Simulation summary

Calculations on the (010) face of Ca1 Co1 O8 P2 Sr1 (No. 2) (O-terminated, with O (out of PO), a half layer of O, P (out of PO) and Co beneath, from the bulk band edges) with r2SCAN+U yield an electron affinity (EA) of 3.26 eV.
Calculations on an indium-site vacancy (VIn) in tetragonal AgInSe2 with r2SCAN+rVV10 with HSE06 band edges yield an unpaired-spin count for q = +2 of 1, an unpaired-spin count for q = +1 of 0.00, an unpaired-spin count for q = -1 of 0.00 and an unpaired-spin count for q = -3 of 0.00.
With r2SCAN with HSE06 band edges, we obtain for a gadolinium-for-calcium substitution (GdCa) in double perovskite Ca3WO6 (site 4e at 0.23 0.06 0.74) (remark: further charges may be stable) a luminescence band width at 300 K for capture of a hole by the defect with charge 0 of 0.67 eV.
Calculations on an antimony-for-germanium substitution (SbGe) in Ge1 O8 Zr3 (No. 121) with r2SCAN with HSE06 band edges yield a (+/-) defect level above the top of the valence band of 3.97 eV and a (+/-) defect level below the bottom of the conduction band of 1.75 eV.
Calculations on an aluminum-for-zinc substitution (AlZn) in ordered inverse spinel Zn2TiO4 (site 4a at 0 0.24 0) with r2SCAN with HSE06 band edges (remark: further charges may be stable) yield a no-phonon line energy for hole trapping by the defect in charge state 0 of 3.54 eV, a reorganization energy for hole capture by the q = 0 defect of 0.76 eV, a mean phonon energy Eph for capture of a hole by the 0 charge state of 69 meV, a lower bound on the electron–phonon coupling strength (Huang–Rhys S) for hole capture at defect charge 0 of 11.1, a classical NMP hole-capture barrier (initial charge state 0) of 2.54 eV and a luminescence band maximum for radiative capture of a hole by the defect with charge 0 of 2.78 eV.
Calculations on interstitial sulfur (S_i) in S3 Se1 Zn4 (No. 215) with r2SCAN with HSE06 band edges yield a zero-phonon line for electron capture in charge state +1 of 2.53 eV, an E_rel (e⁻ capture at q = +1) of 0.38 eV, a mean energy of the phonons coupled to electron capture by a center of charge +1 of 39 meV, a lower bound on the Huang–Rhys factor S for electron capture in charge state +1 of 9.8, a classical barrier for nonradiative electron capture in the +1 charge state of 3.05 eV and a peak photon energy emitted if electron capture by the +1 charge state is radiative of 2.15 eV.
Calculations on a gallium-site vacancy (VGa) in Ga1 Ge1 O3 (No. 162) with r2SCAN with HSE06 band edges yield a zero-phonon line for electron capture in charge state -2 of 1.42 eV, an E_rel (e⁻ capture at q = -2) of 1.16 eV, a mean energy of the phonons coupled to electron capture by a center of charge -2 of 54 meV, a lower bound on the Huang–Rhys factor S for electron capture in charge state -2 of 21.5 and a classical barrier for nonradiative electron capture in the -2 charge state of 0.01 eV.
Calculations on the (100) surface of CdZn3Se4 (P-4m2) (ending in Zn2Se2 over CdZnSe2, from the bulk band edges) with r2SCAN+rVV10 yield an electron affinity (EA) of 4.42 eV.
With r2SCAN+rVV10 with HSE06 band edges, we obtain for a nickel-for-bismuth substitution (NiBi) in rhombohedral BiI3 an unpaired-spin count for q = +1 of 0.00, an unpaired-spin count for q = 0 of 1, an unpaired-spin count for q = -1 of 2, an unpaired-spin count for q = -2 of 1 and an unpaired-spin count for q = -3 of 0.00.
With r2SCAN, we obtain for the (100) surface of AlF3 (Pm-3m) (ending in half a plane of F over AlF2, from the bulk band edges) an E_vac − E_VBM of 12.10 eV.
With r2SCAN with HSE06 band edges, we obtain for a chromium-for-copper substitution (CrCu) in Cd1 Cu2 S3 Se1 Si1 (No. 8) (remark: further charges may be stable) a (+/0) defect level above the top of the valence band of 1.03 eV and a (+/0) defect level below the bottom of the conduction band of 1.06 eV.
Calculations on the (001) surface of CuNiF5 (P-1) (ending in half a plane of NiF over F) with r2SCAN yield an average surface stress (fxx + fyy)/2 (positive in tension) of 0.6 N/m.
With r2SCAN with HSE06 band edges, we obtain for Cs vacancy in Cs3LiTi7O16 (P1) (site 1a at 0 0 0) (remark: further charges may be stable) a (2+/-) defect level above the top of the valence band of 0.99 eV and a (2+/-) defect level below the bottom of the conduction band of 3.57 eV.
With HSE06, we obtain for F on O's site next to a vacancy of O in cubic Y2O3 (Ia-3) (remark: at or just beyond a band edge in HSE06) a (2-/3-) defect level above the top of the valence band of 5.77 eV and a (2-/3-) defect level below the bottom of the conduction band of -0.11 eV.
With HSE06, we obtain for the (01-120) surface of HgCd4Te5 (R3m) (ending in HgCd4Te5 over HgCd4Te5, from the bulk band edges) an E_vac − E_VBM of 5.56 eV.
Calculations on the (102) face of chalcopyrite AgInS2 (No. 122) (AgInS2-terminated, with AgInS2 beneath) with r2SCAN yield a specific surface energy of 0.49 J/m^2.
Calculations on the (10-10) face of Au2 Ba3 (No. 148) (Ba2Au-terminated, with Au beneath) with r2SCAN yield a change in distance of the outermost Ba atoms from the slab midplane on relaxation of -0.06 Å and a change in distance of the outermost Au atoms from the slab midplane on relaxation of -0.47 Å.
Calculations on gallium on the silicon site (GaSi) in Ga2 O8 Si2 Sr1 (No. 14) (site 4e at 0.06 0.08 0.74) with r2SCAN with HSE06 band edges (remark: further charges may be stable) yield a (0/-) defect level above the top of the valence band of 2.13 eV and a (0/-) defect level below the bottom of the conduction band of 3.84 eV.
Calculations on the (010) face of Ca1 F7 Nb1 (No. 11) (F-terminated, with F and CaNbF3 beneath) with r2SCAN yield a change in distance of the outermost F atoms from the slab midplane on relaxation of 0.16 Å.
Calculations on a niobium-site vacancy (VNb) in double perovskite Ba2InNbO6 with r2SCAN with HSE06 band edges (remark: further charges may be stable) yield a (-/5-) defect level above the top of the valence band of 2.10 eV and a (-/5-) defect level below the bottom of the conduction band of 3.02 eV.
With r2SCAN, we obtain for the (20-1) face of Al1 Sr3 Zn3 (No. 12) (Sr-terminated, with 2 Sr beneath) a work function Φ of 2.35 eV.
With r2SCAN with HSE06 band edges, we obtain for N on O's site in SrCuSbOSe2 (P21/m) (in the growth that favours it most) a midgap formation energy of 2.57 eV.
Calculations on AlTaO4 (Pbcn) with r2SCAN yield a formation energy relative to the convex hull of 0.0 meV per atom, a cohesive energy (E_coh) of 7.03 eV/atom, a calculated density of 7.52 g/cm3 and a formation energy with SOC of -3.206 eV/atom. When AlTaO4 (Pbcn) is measured, the density is 7.47 g/cm³ (alumotantite).
With HSE06, we obtain for the vacancy–arsenic complex (VGa–AsGa) in zinc-blende GaAs (remark: As_Ga–v_Ga can rearrange into a lower defect) a net magnetic moment of the defect with charge 0 of 1 Bohr magnetons, a net magnetic moment of the defect with charge -1 of 0 Bohr magnetons and a net magnetic moment of the defect with charge -2 of 1 Bohr magnetons.